First-principles data

Co₃Fe₂Ni₂Pt (space group Pmmm), (001) plane strained biaxially by -3%, remaining dimensions unchanged
functional: DFT-PBEsol
net magnetization: 1.4 μB/atom

La₃Mn₅O₁₄Zr (space group P321)
functional: PBE+U
net magnetization: 0.9 μB/atom

PtSe₂Te₂V (space group P2/m)
functional: DFT-PBE
net magnetization: 0.2 μB/atom

FeMnNi₆ (space group P4/mmm), (100) plane strained biaxially by +1.5%, remaining dimensions unchanged
functional: DFT-PBE
net magnetization: 1.3 μB/atom

FeCo4Ni (space group P3m1), +0.5% biaxial strain in the (0001) plane
functional: DFT-PBEsol
net magnetization: 1.6 μB/atom

Heusler TiCo2Sn (space group Fm-3m)
functional: DFT (LDA)
net magnetization: 0.4 μB/atom
measured: saturation moment per atom 0.5 μB (low temperature compared to Tc, SQUID magnetometry)

Co₃GeSi₂Ti₃ (space group P-6), +2% equibiaxial strain in (0001)
functional: DFT-PBE
net magnetization: 0.1 μB/atom

Ba₃LaNiO₆ (space group R-3c)
functional: PBE+U
net magnetization: 0.1 μB/atom

CuNd₂O₄ (space group I4/mmm), +1.5% uniaxial deformation along [001], cell otherwise fixed
functional: DFT (LDA)
net magnetization: 0.8 μB/atom

AuCrTe₂ (space group P-3m1)
functional: DFT-PBE
net magnetization: 0.8 μB/atom

CsFeS₂ (space group Immm), +3% equibiaxial strain in (001)
functional: DFT-PBE
net magnetization: 0.0 μB/atom

CoPb₅Y (space group P4/mmm)
functional: DFT (LDA)
net magnetization: 0.1 μB/atom

CrPTe4, sheet
functional: DFT (LDA)
net magnetization: 0.4 μB/atom

FeNdO₃ (space group Pm-3m), at 20 GPa
functional: DFT-PBEsol
remark: not the ground state
net magnetization: 1.1 μB/atom

Br₅Cd₂ClFe (space group P3m1)
functional: rev-vdW-DF2+U
net magnetization: 0.4 μB/atom

Fe5CoB6 (space group Amm2), +3.6% biaxial strain in the (100) plane, other dimensions held
functional: WC
net magnetization: 0.7 μB/atom